trigonal Mg<sub>6</sub>ZnAl (P3m1, no. 156), neutral Mg<sub>Zn</sub>, relative to the pure elements, supercell of 72 atoms / SevenNet-0 (machine-learned potential) / formation energy: 0.22 eV